Computed values

tetragonal Mg$_{41}$Pr$_{5}$ (space group I4/m); r2SCAN; mean atoms-in-molecules (AIM) charge on Pr: 1.00 e; mean atoms-in-molecules (AIM) charge on Mg: -0.05 e
K3Ac3PuSe8 (space group R-3m); r2SCAN+rVV10; mean atoms-in-molecules (AIM) charge on K: 0.81 e; mean atoms-in-molecules (AIM) charge on Ac: 2.01 e; mean atoms-in-molecules (AIM) charge on Pu: 1.86 e; mean atoms-in-molecules (AIM) charge on Se: -1.29 e
hexagonal AlNb$_{3}$C$_{2}$ (space group P6$_{3}$/mmc); r2SCAN; mean atoms-in-molecules (AIM) charge on Nb: 1.29 e; mean atoms-in-molecules (AIM) charge on Al: -0.23 e; mean atoms-in-molecules (AIM) charge on C: -1.82 e
hexagonal Ni$_{3}$ScGe$_{2}$ (space group P6$_{3}$/mmc); r2SCAN; mean atoms-in-molecules (AIM) charge on Sc: 1.62 e; mean atoms-in-molecules (AIM) charge on Ni: -0.28 e; mean atoms-in-molecules (AIM) charge on Ge: -0.39 e
monoclinic TiAs$_{2}$Te$_{6}$ (space group C2/m); r2SCAN+rVV10; mean atoms-in-molecules (AIM) charge on Ti: 1.48 e; mean atoms-in-molecules (AIM) charge on As: 0.16 e; mean atoms-in-molecules (AIM) charge on Te: -0.30 e
orthorhombic GaPd$_{2}$Sr$_{2}$ (space group Immm); r2SCAN; mean atoms-in-molecules (AIM) charge on Sr: 1.30 e; mean atoms-in-molecules (AIM) charge on Pd: -1.15 e; mean atoms-in-molecules (AIM) charge on Ga: -0.30 e
monoclinic Sn$_{3}$Rh$_{4}$Te (space group Pm); r2SCAN; mean atoms-in-molecules (AIM) charge on Rh: -0.56 e; mean atoms-in-molecules (AIM) charge on Sn: 0.67 e; mean atoms-in-molecules (AIM) charge on Te: 0.21 e
orthorhombic CeBaS$_{3}$ (space group Pnma); r2SCAN+rVV10; mean atoms-in-molecules (AIM) charge on Ba: 1.53 e; mean atoms-in-molecules (AIM) charge on Ce: 1.96 e; mean atoms-in-molecules (AIM) charge on S: -1.16 e
triclinic C$_{12}$H$_{8}$O$_{3}$S (space group P$\bar{1}$); r2SCAN+rVV10; mean atoms-in-molecules (AIM) charge on C: 0.04 e; mean atoms-in-molecules (AIM) charge on H: 0.09 e; mean atoms-in-molecules (AIM) charge on O: -1.31 e; mean atoms-in-molecules (AIM) charge on S: 2.68 e
triclinic C$_{10}$H$_{12}$ClCuNO$_{4}$ (space group P$\bar{1}$); r2SCAN+rVV10; mean atoms-in-molecules (AIM) charge on N: -1.31 e; mean atoms-in-molecules (AIM) charge on H: 0.07 e; mean atoms-in-molecules (AIM) charge on Cu: 1.19 e; mean atoms-in-molecules (AIM) charge on C: 0.44 e; mean atoms-in-molecules (AIM) charge on O: -1.22 e; mean atoms-in-molecules (AIM) charge on Cl: -0.28 e
tetragonal TiScN$_{2}$ (space group P4/mmm); r2SCAN; mean atoms-in-molecules (AIM) charge on Sc: 1.82 e; mean atoms-in-molecules (AIM) charge on Ti: 1.86 e; mean atoms-in-molecules (AIM) charge on N: -1.84 e
orthorhombic strontium chlorite (space group Ccce); r2SCAN+rVV10; mean atoms-in-molecules (AIM) charge on Sr: 1.68 e; mean atoms-in-molecules (AIM) charge on Cl: 1.01 e; mean atoms-in-molecules (AIM) charge on O: -0.92 e
monoclinic C$_{16}$H$_{12}$I$_{2}$N$_{4}$ (space group P2$_{1}$/c); r2SCAN+rVV10; mean atoms-in-molecules (AIM) charge on C: 0.14 e; mean atoms-in-molecules (AIM) charge on H: 0.08 e; mean atoms-in-molecules (AIM) charge on N: -0.89 e; mean atoms-in-molecules (AIM) charge on I: 0.18 e
monoclinic CoMg$_{5}$O$_{6}$ (space group C2/m); r2SCAN+U; mean atoms-in-molecules (AIM) charge on Mg: 1.75 e; mean atoms-in-molecules (AIM) charge on Co: 1.32 e; mean atoms-in-molecules (AIM) charge on O: -1.67 e
tetragonal CoNb$_{2}$B$_{2}$ (space group P4/mbm); r2SCAN; mean atoms-in-molecules (AIM) charge on Nb: 1.29 e; mean atoms-in-molecules (AIM) charge on Co: -0.22 e; mean atoms-in-molecules (AIM) charge on B: -1.18 e
tetragonal RhLa$_{5}$Se$_{4}$ (space group I4/mmm); r2SCAN+rVV10; mean atoms-in-molecules (AIM) charge on La: 1.52 e; mean atoms-in-molecules (AIM) charge on Rh: -1.73 e; mean atoms-in-molecules (AIM) charge on Se: -1.47 e
orthorhombic AcH(CN$_{2}$) (space group Cmcm); r2SCAN; mean atoms-in-molecules (AIM) charge on Ac: 2.25 e; mean atoms-in-molecules (AIM) charge on C: 1.72 e; mean atoms-in-molecules (AIM) charge on N: -1.65 e; mean atoms-in-molecules (AIM) charge on H: -0.68 e
PdInSb (space group F-43m); r2SCAN; mean atoms-in-molecules (AIM) charge on Pd: -0.68 e; mean atoms-in-molecules (AIM) charge on In: 0.65 e; mean atoms-in-molecules (AIM) charge on Sb: 0.03 e
monoclinic Bi$_{2}$Sc$_{4}$PSe (space group P2/m); r2SCAN; mean atoms-in-molecules (AIM) charge on Sc: 1.59 e; mean atoms-in-molecules (AIM) charge on Bi: -1.47 e; mean atoms-in-molecules (AIM) charge on P: -1.94 e; mean atoms-in-molecules (AIM) charge on Se: -1.50 e
Li2PdP4O12 (space group P-1); r2SCAN; mean atoms-in-molecules (AIM) charge on Li: 0.92 e; mean atoms-in-molecules (AIM) charge on Pd: 1.03 e; mean atoms-in-molecules (AIM) charge on P: 3.88 e; mean atoms-in-molecules (AIM) charge on O: -1.53 e
orthorhombic MnSr$_{2}$BaS$_{4}$ (space group Cmcm); r2SCAN+rVV10; mean atoms-in-molecules (AIM) charge on Ba: 1.51 e; mean atoms-in-molecules (AIM) charge on Sr: 1.51 e; mean atoms-in-molecules (AIM) charge on Mn: 1.13 e; mean atoms-in-molecules (AIM) charge on S: -1.42 e
tetragonal TcCs$_{2}$BrCl$_{5}$ (space group I4mm); r2SCAN+rVV10; mean atoms-in-molecules (AIM) charge on Cs: 0.87 e; mean atoms-in-molecules (AIM) charge on Tc: 1.67 e; mean atoms-in-molecules (AIM) charge on Br: -0.51 e; mean atoms-in-molecules (AIM) charge on Cl: -0.58 e
monoclinic Na$_{2}$P$_{2}$S$_{6}$ (space group P2$_{1}$/m); r2SCAN; mean atoms-in-molecules (AIM) charge on Na: 0.88 e; mean atoms-in-molecules (AIM) charge on P: 1.69 e; mean atoms-in-molecules (AIM) charge on S: -0.86 e
LiYbFeF6 (space group P-1); r2SCAN+U; mean atoms-in-molecules (AIM) charge on Li: 0.92 e; mean atoms-in-molecules (AIM) charge on Yb: 2.22 e; mean atoms-in-molecules (AIM) charge on Fe: 1.75 e; mean atoms-in-molecules (AIM) charge on F: -0.82 e